Computed values

Crystal, Space group, Functional, Result
ScAuZnAl, #216, PBEsol, ΔEf -0.58 eV atom⁻¹
Be2MgHgSe4, #82, r2SCAN, lowest q = 0 optical phonon frequency ν_opt (minus sign if imaginary) 56.67 cm⁻¹; one-third of the trace of the high-frequency dielectric tensor 6.356; static refractive index n(0) averaged over directions 2.521; refractive index difference ne − no -0.130
MgInAlTe4, #82, mTASK, harmonic average of the effective mass of holes over crystal directions 0.507 m₀
TlInSeBr6, I-4, HSE06, calculated Eg^dir 2.416 eV